[HSE06 + spin-orbit coupling] LiTaO3 in P-1, holes: Seebeck coefficient at 300 K and a carrier concentration of 1e+18 cm⁻³ = 704 uV/K, Seebeck coefficient at 300 K and a carrier concentration of 1e+19 cm⁻³ = 506 uV/K, Seebeck coefficient at 300 K and a carrier concentration of 1e+20 cm⁻³ = 312 uV/K, Seebeck coefficient at 300 K and a carrier concentration of 1e+21 cm⁻³ = 134 uV/K
[r2SCAN meta-GGA] trigonal CaO₆RhTe in #149: calcium phonon band centre = 198 cm-1, rhodium phonon band centre = 270 cm-1, tellurium phonon band centre = 239 cm-1, oxygen phonon band centre = 459 cm-1